Calculated properties

Compound, Space group, Case, Theory, Remark, Result
gallium(III) arsenide, "F-43m, #216", "As-core undissociated 60° dislocation with B on the Ga site,, Burgers vector 1/2⟨110⟩, line along ⟨110⟩, glide plane (111), core structure: glide set, with a 5/7 ring and a single period, one defect per 16.0 Å of line", r2SCAN meta-GGA, this method missed its lab check in Si, "dislocation binding energy for a Fermi level 0.16 eV above the valence band maximum, positive if attractive 0.62 eV; dislocation binding energy for a Fermi level 0.72 eV above the valence band maximum, positive if attractive 0.62 eV"
carborundum, "P6_3mc, #186", "Ge dopant on the Si sublattice at the C core of the 30° Shockley partial on the basal plane, 4H polytype, Burgers vector 1/3⟨1-100⟩, line along ⟨11-20⟩, glide plane (0001), core structure: glide set, with its core atoms paired along the line, one defect per 12.3 Å of line", HSE06 on r2SCAN geometries, the same calculation in r2SCAN missed its lab check in Si, "E_b to the dislocation (q = 0, E_b > 0 attractive) 0.26 eV"